compound & symmetry & case & functional & remark & result \\
\hline
Sr$_3$Cd$_2$P$_4$ & No. 12 & $\mathrm{Ge_{P}}$ (8-fold site), 1 in every 16 substituted & r²SCAN & doubtful: the moment doesn't fit the electron count, so bands are partly filled on this k-mesh & calculated E$_{LUMO}$ − E$_{HOMO}$ 0.000 eV \\
ordered PbZr$_{0.5}$Ti$_{0.5}$O$_3$ & No. 8 & $\mathrm{N_{O}}$ (next to 2 Zr), 1 in every 18 substituted & GGA-PBEsol & - & substitutional energy 5.21 eV \\
HfTi5C3N3 & P4mm & neutral C-on-N antisite (site 3 of 3), 48-atom cell & HSE06 & - & N(E) within ~0.4 eV of E$_F$ 0.229 states/eV per atom \\
Ti$_5$Al$_2$C$_3$ MAX phase & - & $\mathrm{N_{C}}$ (site 2 of 2), 16.7% N-doped & optB86b-vdW & - & N(E) within ~0.4 eV of E$_F$ 0.378 states/eV per atom \\
Rh4PdPt3O8 & R-3m & - & GGA-PBEsol & - & N(E) within ~0.4 eV of E$_F$ 0.219 states/eV per atom; RhPdO$_2$–RhPtO$_2$ mixing energy (R$\bar{3}$m endmembers as reference) 0.864 meV per atom \\
MnNiSn & No. 216 & - & GGA-PBEsol & - & stiffness matrix element C12 82.06 GPa; stiffness matrix element C44 44.49 GPa; max. atomic spin moment m$_s$ 3.262 μ_B; VRH Poisson's ratio 0.324; isotropic aggregate V$_P$ 4.631 km/s; transverse sound velocity v$_t$ of the polycrystalline aggregate 2.362 km/s \\
Pb2Sn4ZnHgSe8 & C2/m & - & r²SCAN & - & N(E) within ~0.4 eV of E$_F$ 0.204 states/eV per atom \\
Y$_2$Mn$_2$ReNiSi$_4$ & No. 82 & - & HSE06 & - & heat of formation -0.65 eV/atom \\
Ti$_2$InN (11$\bar{2}$0) surface & No. 166 & film 9.2 angstroms in thickness & v2-sregTM & - & work function 3.72 eV \\
BeZn$_3$Te$_4$ (100) surface & No. 121 & film 11.9 angstroms in thickness & r²SCAN & - & IP 5.68 eV \\
RuTlOCl$_4$ & No. 12 & 2D slab, 1-layer-thick film & optPBE-vdW & doubtful & N(E) within ~0.2 eV of E$_F$ 0.440 states/eV per atom \\
Ti$_2$VMo$_2$ (0001) surface & No. 166 & film 4.5 angstroms in thickness & GAM & doubtful: it includes the strain energy of another functional's geometry & surface energy σ 2.87 J m⁻² \\
Sn2Ge2SSe3 & Cm & - & GGA-PBEsol & - & volume 23.4 Å³ per atom \\
Si$_2$N$_2$O & No. 36 & $\mathrm{Se_{O}}$, 1 in every 12 substituted & MS1 & - & calculated largest eigenvalue gap in the neighborhood of the Fermi level 5.325 eV; calculated E$_{LUMO}$ − E$_{HOMO}$ 5.325 eV \\
Sc$_6$GeTe$_5$ & No. 12 & - & GGA-PBEsol & - & B$_0$ 69 GPa \\
Y$_2$Cu$_2$Ga & No. 65 & - & vdW-DF & - & N(E) within ~0.2 eV of E$_F$ 0.697 states/eV per atom \\